Computed values

HSE06 hybrid DFT gives the vacancy–vacancy complex (V_Ge–V_Ge) in diamond-cubic germanium (remark: shallow levels aren't counted) an upper limit of the stable charge-state range of 0 e.
HSE06 hybrid DFT predicts that the Ga–Ga complex (Ga_Zr–Ga_Zr) in baddeleyite (zirconium dioxide) (remark: shallow levels aren't counted) has an upper limit of the stable charge-state range of 0 e and a lowest stable charge state q_min of -2 e.
HSE06 hybrid DFT predicts that the Ca–F complex (Ca_La–F_O) in rhombohedral LAO (remark: shallow levels aren't counted) has an upper limit of the stable charge-state range of 1 e and a lowest stable charge state q_min of 0 e.